Computed values

Formula  Space group  Method  Heat of formation [eV per atom]
ReMo3S8  Pmm2, #25  PBE+D3(BJ)  -0.9
ScK3I6  Fm-3m, #225  DFT-PBE  -1.5